First-principles data

r2SCAN+rVV10 predicts that Ba2CuSb3 in Fmmm has an imaginary part of the interband dielectric function at 0.5 eV of 31, an imaginary part of the interband dielectric function at 0.75 eV of 15, an imaginary part of the interband dielectric function at 1 eV of 14, an imaginary part of the interband dielectric function at 1.25 eV of 11, an imaginary part of the interband dielectric function at 1.5 eV of 11 and an imaginary part of the interband dielectric function at 2 eV of 15.

DFT-r2SCAN predicts that Sc₂ZrPdCu₂Al₃ in Amm2 has an imaginary part of the interband dielectric function at 0.5 eV of 78, an imaginary part of the interband dielectric function at 0.75 eV of 41, an imaginary part of the interband dielectric function at 1 eV of 29, an imaginary part of the interband dielectric function at 1.25 eV of 21, an imaginary part of the interband dielectric function at 1.5 eV of 19 and an imaginary part of the interband dielectric function at 2 eV of 17.

DFT-r2SCAN predicts that SrLaNi2Sb2 in P-3m1 has an imaginary part of the interband dielectric function at 3 eV of 6.6 and an imaginary part of the interband dielectric function at 5 eV of 9.1.

DFT-r2SCAN gives HfZrRhZn in P4mm an imaginary part of the interband dielectric function at 0.5 eV of 69, an imaginary part of the interband dielectric function at 0.75 eV of 44, an imaginary part of the interband dielectric function at 1 eV of 31, an imaginary part of the interband dielectric function at 1.25 eV of 31, an imaginary part of the interband dielectric function at 1.5 eV of 24 and an imaginary part of the interband dielectric function at 2 eV of 21.

DFT-r2SCAN predicts that Sc₆Pt₅Zn in Immm has an imaginary part of the interband dielectric function at 0.5 eV of 121, an imaginary part of the interband dielectric function at 0.75 eV of 47, an imaginary part of the interband dielectric function at 1 eV of 22, an imaginary part of the interband dielectric function at 1.25 eV of 14, an imaginary part of the interband dielectric function at 1.5 eV of 9.2 and an imaginary part of the interband dielectric function at 2 eV of 6.6.

DFT-r2SCAN predicts that Sr2InSi2 in P4/mbm has an imaginary part of the interband dielectric function at 0.5 eV of 29, an imaginary part of the interband dielectric function at 0.75 eV of 28, an imaginary part of the interband dielectric function at 1 eV of 27, an imaginary part of the interband dielectric function at 1.25 eV of 18, an imaginary part of the interband dielectric function at 1.5 eV of 18 and an imaginary part of the interband dielectric function at 2 eV of 19.

r2SCAN+rVV10 gives Ca3Rh2Bi4 in C2/m an imaginary part of the interband dielectric function at 3 eV of 12 and an imaginary part of the interband dielectric function at 5 eV of 7.4.

DFT-r2SCAN predicts that Ca₂Pd₅Bi in I4mm has an imaginary part of the interband dielectric function at 3 eV of 11 and an imaginary part of the interband dielectric function at 5 eV of 6.0.